Calculated properties

When the PdNF(100) surface (#2) (F termination above Pd) is calculated with r²SCAN+rVV10, the surface energy γ is 0.6 J m-2.
When the alpha-ThSi2-type LaGe₂(105) surface (Ge termination above La, Ge and Ge) is calculated with DFT (r2SCAN), the vacuum work function is 3.6 eV.
When the PtSr₂Ge(103) surface (#11) (Sr0.5Pt0.5Ge0.5 (out of PtSr2Ge) termination above Sr1.5Pt0.5Ge0.5 (out of PtSr2Ge) and PtSr2Ge) is calculated with DFT (r2SCAN), the isotropic surface stress f (tensile positive) is 0.4 N/m.
When the Er_Cd defect in CdAg₂GeTeSe₃ (#8) (at the allowed chemical potentials that minimize its formation energy) is calculated with r²SCAN+rVV10 with HSE06 band edges, the defect formation energy of the +1 charge state for EF at the valence band edge is 0.97 eV, the defect formation energy of the 0 charge state for EF at the valence band edge is 1.66 eV and the defect formation energy of the -1 charge state for EF at the valence band edge is 2.91 eV.
We ran hybrid DFT (HSE06) on Ca on Hf's site next to Si on Hf's site in monoclinic HfO2 (P21/c) and found that its pairing energy (EF = Ev + Eg/2, positive = bound) is 0.71 eV.
When vacancy-assisted diffusion of substitutional beryllium on magnesium sites in rock-salt MgO (q=-2) is calculated with DFT (r2SCAN), the 3D migration barrier is 1.96 eV and the energy of the highest saddle point for an impurity jump is 0.36 eV.
We ran hybrid DFT (HSE06) on the Hᵢ defect in ScSiTe₃ (#162) and found that its transition level ε(+/-) measured from the VBM is 0.76 eV and its transition level ε(+/-) measured down from the CBM is 0.48 eV.
When the F_O defect in C₆H₇BrO₃ (#19) (4a site at x = 0.18, y = 0.53, z = 0.74, in equilibrium with the competing phases the host would decompose into) is calculated with r²SCAN+rVV10 with HSE06 band edges (remark: Its formation energy is below zero at every Fermi level, so either the crystal takes up this defect in bulk, or a competing phase that would limit it isn't listed), the formation energy with the Fermi level at midgap is -0.32 eV.
We ran DFT (r2SCAN) on the VSrHTeO₆(10-1) surface (#14) (O termination above O (out of VO), Sr (out of SrO), O (out of SrO), Te, V (out of VO), HO and O, from the bulk band edges) and found that its E_vac − E_CBM is 2.8 eV.
We ran r²SCAN+rVV10 on the ZnLaSbS(0001) surface (#166) (Zn termination above Sb) and found that its surface energy γ is 0.5 J m-2.
We ran DFT (r2SCAN) on the Ru₂Y₇Te₂(010) surface (#44) (half a layer of YTe₂ termination above Y) and found that its isotropic surface stress f (tensile positive) is 0.2 N/m.
When the Zn₄P₆ON₁₂(110) surface (#217) (half a layer of P termination above 2 N, Zn and P₂N₃, from the bulk band edges) is calculated with DFT (r2SCAN), the E_vac − E_CBM is 3.7 eV.
When selenium diffusing interstitially in InPd₅Se (#123) (path: the easiest) is calculated with r²SCAN on a learned potential's paths, the migration barrier Em is 1.40 eV.
When a self-trapped hole in Sc6WO12 (R-3) is calculated with DFT (r2SCAN), the trapping energy E_trap is 0.60 eV, the level energy relative to the VBM (E − E_VBM) is 1.90 eV, the distortion energy E_dist is 1.30 eV and the hopping barrier is 0.18 eV.
When NbS₂I₂ (#12) is calculated with r²SCAN+rVV10, the E above hull is 0.0 meV/atom, the atomisation energy per atom is 3.94 eV per atom, the volumetric mass density is 4.71 g/cm3 and the heat of formation with spin-orbit effects included is -0.769 eV per atom.
We ran r²SCAN with HSE06 band edges on the Mg_Tl defect in TlLi₅O₄ (#137) and found that its transition level ε(0/-) measured from the VBM is 1.20 eV and its transition level ε(0/-) measured down from the CBM is 2.10 eV.